crystal; symmetry; system; functional; remark; result; observed
HfAu2Al; P6_3/mmc; -; MACE-MPA-0 (machine-learned potential); -; bulk modulus B0 143 GPa; -
β-germanium nitride (0001) surface; P6_3/m; 7.7 Å thick film; hybrid DFT (HSE06); -; valence band maximum below the vacuum level 6.70 eV; -
KHgC2N2I; Cmcm; Ga_Hg, on 1 of 6 sublattice sites; DFT-PBEsol; -; substitution energy 0.50 eV; -
SrS3 (strontium trisulfide); Aea2; (010) facet, 16.1 Å thick film; DFT-PBEsol; -; conduction band minimum below the vacuum level 3.83 eV; -
MgLaAgSi2; I-4m2; -; DFT-PBEsol; -; "electronic density of states near the Fermi level (within about 0.2 eV) 0.476 states/eV per atom; Hill shear modulus 46.33 GPa; Young's modulus (Voigt–Reuss–Hill average) 117.6 GPa; elastic stiffness coefficient c11 147.5 GPa; elastic stiffness coefficient c12 46.10 GPa; elastic stiffness coefficient c13 62.27 GPa"; -
LiBH4 (lithium borohydride); Ama2; neutral V_Li, 48-atom host supercell; DFT (LDA); doubtful; computed largest eigenvalue gap in the neighborhood of the Fermi level 5.041 eV; -
MgCd3Te4; I-42m; neutral Mg vacancy, 40-atom cell; DFT (r2SCAN); -; "average nearest-neighbor outward relaxation at the defect site -0.215 Å; maximum host-atom displacement 0.215 Å"; -
Ti2NbZn; I4/mmm; (100) surface, 7.9 Å film; r2SCAN+SOC; -; electronic density of states near the Fermi level (within about 0.2 eV) 1.261 states/eV per atom; -
La3Pt2NiZnSn2; Amm2; (010) surface, 6.5 Å film; DFT-PBEsol; -; electronic density of states near the Fermi level (within about 0.2 eV) 0.739 states/eV per atom; -
LuHOSe (010) surface; P2_1/m; 3.9 Å thick film; DFT (r2SCAN); -; computed energy gap 3.32 eV; -
Rh6Al6Si2Ge; R-3; -; hybrid DFT (HSE06); -; average volume per atom 14.8 Å^3/atom; -
TiVGe (001) surface; I4/mmm; 13.8 Å thick film; DFT (LDA); -; computed energy gap 0.00 eV; -
CaLa2CSn; P4/mmm; neutral V_Sn, 30-atom host supercell; DFT-PBEsol; -; electronic density of states near the Fermi level (within about 0.4 eV) 0.486 states/eV per atom; -
Pb5SnS4Se2; P-3m1; -; vdW-DF-cx; doubtful: it includes the strain energy of another functional's geometry; E_form -0.61 eV atom⁻¹; -
TlFeSe2 (100) surface; C2/m; 15.4 Å thick film; DFT-PBEsol; "not the ground state; doubtful"; "nearest-neighbor distance averaged over all atoms 2.428 Å; vertical distance between the film's topmost and bottommost nuclei 14.00 Å; separation of the closest pair of atoms 2.225 Å"; -
HfCo2Ga5 (100) surface; I4/mmm; 3.9 Å thick film; DFT (r2SCAN); -; "nearest-neighbor distance averaged over all atoms 2.543 Å; vertical distance between the film's topmost and bottommost nuclei 2.420 Å; separation of the closest pair of atoms 2.448 Å"; -
ordered Hf2Sn0.5Ge0.5 (101) surface; P4/mcc; 8.4 Å thick film; DFT (r2SCAN); -; work function φ 3.61 eV; -
ZrTa3Al2C2 (11-20) surface; P3m1; 7.8 Å thick film; hybrid DFT (HSE06); doubtful: it includes the strain energy of another functional's geometry; surface energy per unit area 2.79 J m-2; -
Sc2Al3Ge2; -; (100) film, ca. 10 Å thick, in the ordered crystal's own setting, outermost Al sites occupied by In; mBEEF; -; electronic density of states near the Fermi level (within about 0.2 eV) 0.455 states/eV per atom; -
NpAs2 (neptunium diarsenide); P4/nmm; -; MVS; -; "electronic density of states near the Fermi level (within about 0.4 eV) 0.364 states/eV per atom; spin polarization near the Fermi level 11.42 %; highest spin magnetic moment among all atomic sites 3.101 Bohr magnetons"; ordered moment = 1.45 μB (ZrSiS type, for Np)
ZrSnSiGeO8; I-4m2; -; hybrid DFT (HSE06); -; bulk modulus B0 211 GPa; -
ordered W0.75Mo0.25S0.5Te1.5; Pmm2; -; r2SCAN+rVV10; -; "a-axis length 3.439 Å; lattice constant b 13.97 Å; unit-cell parameter c 5.962 Å"; -
Ti3Cu2Al; P4/mmm; Ag_Cu, on 1 of 8 sublattice sites; DFT (r2SCAN); -; "a-axis length 2.808 Å; unit-cell parameter c 11.37 Å; average distance from the impurity site to the 12 nearest atoms 2.780 Å; relative variation of the volume per atom 1.660 %"; -
ordered Cd0.5Hg0.5Se; I-42d; Br_Se, on 1 of 16 sublattice sites; DFT (LDA); -; substitution energy -0.24 eV; -